Calculated properties

| Crystal | Space group | System | Method | Remark | Q (V_Zr mechanism, equilibrium, Zr-rich, from the most stable site) [eV] | Equilibrium Ea for N-vacancy-assisted diffusion from the ground-state site, Zr-rich [eV] | Equilibrium Ea for Zr-vacancy-assisted diffusion from the ground-state site, N-rich [eV] | Q (V_N mechanism, equilibrium, N-rich, from the most stable site) [eV] |
|---|---|---|---|---|---|---|---|---|
| ZrN (zirconium nitride) | Fm-3m, no. 225 | antimony impurity atoms dissolved, chemical potentials bounded by the elemental phases or spontaneous vacancy formation, competing compounds not considered | r²SCAN | this method missed its lab check | 6.53 | 2.91 | 3.43 | 8.68 |